Calculated properties

With PBEsol, we obtain for CuBi3O6 in P2/m (remark: doubtful: two programs disagree under PBEsol) an electron effective mass m* of 1.36 m_e. Calculations on Ba2SnTiO6 in Fm-3m with PBEsol yield an electron effective mass m* of 0.47 m_e. Calculations on FrLiAg2S2 in C2/m with WC (remark: doubtful) yield an electron effective mass m* of 0.53 m_e. With WC, we obtain for Mg3HfTiMnN6 in C2 (remark: doubtful) an electron effective mass m* of 0.44 m_e. With PBEsol+U, we obtain for Cs2CuAuCl6 in I4/mmm an electron effective mass m* of 0.87 m_e. Calculations on BaHBr2 in P2/m with rSCAN yield an electron effective mass m* of 0.50 m_e. Calculations on NaBeP in P-6m2 with r2SCAN yield an electron effective mass m* of 0.40 m_e. With SCAN+rVV10, we obtain for Cu2ZnSiO4 in C2/m an electron effective mass m* of 0.53 m_e. With PBEsol, we obtain for La2YLuO6 in R3 an electron effective mass m* of 0.55 m_e. Calculations on Mg2TaN3 in C2/c with HSE06 yield an electron effective mass m* of 0.57 m_e. Calculations on Sc2AlN3 in P21/m with r²SCAN+D3(BJ) (remark: doubtful) yield an electron effective mass m* of 0.33 m_e. In experiments on ZnAs2 (monoclinic, P21/c), the electron mass is 0.35 m_e. Calculations on ZnAs2 in Pna21 with r2SCAN yield an electron effective mass m* of 0.47 m_e. With PBEsol, we obtain for Tl2PbI4 in C2/m an electron effective mass m* of 0.36 m_e. Calculations on CaVAs2O8 in C2/m with EV93 yield an electron effective mass m* of 2.81 m_e. Calculations on ordered Ba2Zn0.5Hg0.5O3 in Cc with PBEsol yield an electron effective mass m* of 0.46 m_e. With r²SCAN+D3(BJ), we obtain for GaAlSe3 in Cmc21 an electron effective mass m* of 0.39 m_e. Calculations on CaSbO4 in P-1 with TASK yield an electron effective mass m* of 1.37 m_e. Calculations on SrRhO6I in P312 with BEEF-vdW yield an electron effective mass m* of 0.95 m_e. Calculations on PbGeTeO6 in P312 with LDA yield an electron effective mass m* of 0.39 m_e. Calculations on ordered In0.6Ga0.4P in C2 with LDA yield an electron effective mass m* of 0.05 m_e. With r2SCAN, we obtain for RbNaCdO2 in C2/c an electron effective mass m* of 0.34 m_e. Calculations on an ultrathin sheet of Ta3TeI7 in P63mc (2-layer stack) with HSE06+D3(BJ) (remark: doubtful) yield an electron effective mass m* of 1.33 m_e. With MS-B86bl, we obtain for Cs2BaZnCdS4 in Cm an electron effective mass m* of 0.35 m_e. With r²SCAN+D3(BJ)-ATM, we obtain for an ultrathin sheet of In2S3 in Cmc21 (1-layer slab) an electron effective mass m* of 0.32 m_e. Calculations on ordered ZnS0.8Te0.2 in I-4 with BEEF-vdW yield an electron effective mass m* of 0.15 m_e. With LDA, we obtain for NaCu3ZrTeSeS2 in Cm an electron effective mass m* of 0.29 m_e. Calculations on ordered MgZr0.5Ti0.5O3 in R3 with r2SCAN (remark: doubtful) yield an electron effective mass m* of 2.43 m_e. With GAM, we obtain for Cs2ZnSnSe4 in I-42m an electron effective mass m* of 0.29 m_e. Calculations on Sn2SiN4 in Imma with SOGGA yield an electron effective mass m* of 0.17 m_e. Calculations on BiSbSe2Te in R3m with rev-vdW-DF2 yield an electron effective mass m* of 0.12 m_e. Calculations on Mg2Cd4S4TeSe in Cm with PBEsol yield an electron effective mass m* of 0.14 m_e. Calculations on Al2InAs3 in Cmc21 with LDA yield an electron effective mass m* of 0.08 m_e.